First-principles data

* AgPdMgBa in R3m, No. 160: r2SCAN plasma frequency ω$_p$ 4.25 eV, root mean square (RMS) electron velocity on the Fermi surface 7.32 ×10⁵ m/s, λ × ρ$_0$ 21.0 ×10⁻¹⁶ Ω m², min. plasma freq. 3.00 eV, maximum Drude plasma frequency 4.75 eV, ρ$_{0λ}$ along the best axis 18.0 ×10⁻¹⁶ Ω m²